First-principles data

CsNiC2N2Cl (I4/mmm), Cu substituting for Ni (next to 4 C), 1 in 4
functional: PBEsol
remark: doubtful
net spin magnetisation per cell: 3.002 μ_B

SnH2F2 (P21, No. 4), 2D sheet, 2 layers
functional: HSE06+D3(BJ)
electron affinity χ: 1.51 eV

HfZr2Tl6Ga3 (Fmmm, No. 69)
functional: vdW-DF3-opt2
DOS near EF (about ±0.4 eV): 0.391 states/eV per atom

CuZrP2 (P4/nmm, No. 129)
functional: PBEsol
DOS near EF (about ±0.2 eV): 0.331 states/eV per atom
GH: 72.21 GPa
VRH-averaged elastic modulus E: 186.8 GPa
elastic constant C11: 248.9 GPa
elastic constant C12: 107.0 GPa
elastic constant C13: 104.3 GPa

mitrofanovite Pt3Te4, substitutional iodine impurity at the tellurium site (ITe) (site 1 of 2), 1 in 16
functional: r2SCAN+D3(BJ)-ATM
substitution energy: 0.46 eV

K2HSBr (P21/m, No. 11)
functional: MACE-MPA-0 (machine-learned potential)
formation enthalpy: -1.25 eV/atom

Na2UO3 (C2/m, No. 12), (010) face, 10.2 Å film
functional: PBEsol
net spin moment: 0.32 μ_B/atom

scandium orthotantalate (P2/m, No. 10)
functional: rVV10
cell volume per atom: 13.4 Å^3/atom